DFT results

HSE06 run on 4H-carborundum, nickel in an interstitial position (Ni_i), 4H polytype, charge +1, spin 1/2, about Cs symmetry, nucleus: Si with 4 C at 1.85 to 2.00 Å and 1 Ni at 2.26 Å, 2.26 Å from the atom with the most spin finished: Voronoi spin population of the atom = 0.018 electrons, l = 1 component of the spin population in the atom's PAW sphere = 0.015 electrons, d-projected spin magnetization within the atom's PAW sphere = 0.001 electrons
DD-PBE0 on HSE06 geometries run on diamond cubic Si in Fd-3m, Pt on Si's site next to interstitial O, charge +1, spin 1/2, about Cs symmetry, nucleus: Si with 4 Si at 2.35 to 2.36 Å, 5.84 Å from the atom with the most spin, mean of 2 alike (remark: probably depends on the cell's size) finished: Voronoi spin population of the atom = 0.021 electrons
r2SCAN on HSE06 geometries run on beta-trisilicon tetranitride, silicon antisite on the nitrogen site (Si_N), charge +2, spin 1/2, on the N site with 3 Si at a mean 1.73 Å, about C1 symmetry, nucleus: Si with 3 N at 1.68 to 1.70 Å and 1 Si at 2.33 Å, 2.33 Å from the atom with the most spin finished: Voronoi spin population of the atom = 0.147 electrons
PBEsol on HSE06 geometries run on monoclinic hafnium(IV) oxide in P21/c, no. 14, oxygen divacancy (Va_O–Va_O), charge +1, spin 1/2, on the O site with 4 Hf at a mean 2.20 Å and the O site with 3 Hf at a mean 2.08 Å, about C1 symmetry, nucleus: Hf with 6 O at 2.03 to 2.22 Å, with the most spin finished: Voronoi spin population of the atom = 0.215 electrons
PBEsol on HSE06 geometries run on quartz (silicon(IV) oxide) in P3221, no. 154, beryllium-for-silicon substitution (Be_Si), charge -1, spin 1/2, about C1 symmetry, nucleus: Si with 4 O at 1.61 to 1.63 Å, 3.51 Å from the atom with the most spin finished: Voronoi spin population of the atom = 0.006 electrons
r2SCAN on HSE06 geometries run on alpha-gallium mononitride, iron-for-gallium substitution (Fe_Ga), charge 0, spin 5/2, about C3v symmetry, nucleus: Ga with 4 N at 1.94 to 1.95 Å, 3.19 Å from the atom with the most spin, mean of 6 alike finished: Voronoi spin population of the atom = 0.011 electrons